{"formula": "Mo(110) surface with a 1/2 ML (2×1) oxygen overlayer in threefold sites", "case": "surface Mo atom (bonded to O and 10 Mo, and to N of the adsorbate; 0.9 Å below the adsorbate-free surface's top heavy atom) beside reacted Ta(NMe2)5 (split into C8H24N4Ta (on Mo and O) and C2H6N (on Mo)), surface coverage 0.89 nm⁻²", "xc": "r2SCAN ΔSCF on r2SCAN+rVV10 geometries", "remark": "its lab check passed, but had no case like this; other products may be lower", "Mo 3d5/2 core-level binding energy (CLBE, Fermi-level reference, aligned to one measured peak) [eV]": 228.15, "Mo 3d5/2 relative binding energy (substrate line set to zero) [eV]": 0.25, "Mo 3d5/2 CLS in the initial-state approximation, relative to the substrate peak [eV]": 0.40, "Mo 3d5/2 final-state shift vs. the substrate line [eV]": -0.15}